Calculated properties

Formula  Space group  System  Method  Remark  Result
LiSc(CN2)2  P2/m  -  PBEsol  without LO-TO splitting  ω_max(Γ) 2061 cm-1
CaAgP  P-62m  -  r²SCAN  -  net magnetic moment μ 0.00 μB per atom
Zr2B2C  R-3m  wavelength: 633, thickness: 10  PBE, for the best-conducting or the mean polarisation  -  lowest plasmon energy (best-conducting or mean polarization) 19.91 eV
BiIBr2  C2/m  -  r²SCAN+D3, averaged at 300 K  -  average effective mass of holes 1.92 m_e